According to PET-OMAD-S (machine-learned potential), neutral antisite W on the Mo sublattice (W_Mo) in WTiMo2Te8 in #187 (48 atoms per supercell, pure elements as reference) (remark: doubtful: it includes the strain energy of another functional's geometry) has a formation energy of 0.60 eV. At the PBEsol level, a vanadium dopant on a Hg site (site 5 of 7) in Hg7Se2Te5 in #1 (1 in every 14 substituted) (remark: doubtful: the moment doesn't fit the electron count, so bands are partly filled on this k-mesh) shows a net spin moment of the cell of 2.778 μB and a largest spin moment on one atom of 2.093 μB. According to PBEsol, VZn2Ga in P4/mmm has a density of states within about 0.4 eV of the Fermi level of 0.407 states/eV per atom, a shear modulus (Hill average) of 85.76 GPa, a Young's modulus (Hill average) of 212.9 GPa, an elastic constant C11 of 238.0 GPa, an elastic constant C12 of 92.94 GPa and an elastic constant C13 of 84.41 GPa. According to rev-vdW-DF2, neutral antisite Au on the Ca sublattice (Au_Ca) in CaAuAl in #62 (24-atom supercell) has a density of states within about 0.4 eV of the Fermi level of 0.418 states/eV per atom.